{"formula": "Ge1 Hf1 O8 Ti2 (001)", "sg": "Immm", "case": "9.8 Å slab", "xc": "GGA-PBEsol", "specific surface energy [J m-2]": 0.8}